Task: estimate the r²SCAN+rVV10 result for KCaBeCl5 (space group C2/c).
Answer: m* of holes at 16° from the normal to (100) 3.1 m0, hole effective mass at 16° from the c axis 9.7 m0 and hole effective mass along b 13 m0

Q: What does r²SCAN+rVV10 give for Rb$_{3}$Na$_{3}$MgBr$_{8}$ (space group R-3m)?
A: The volume is 33.0 A^3/atom.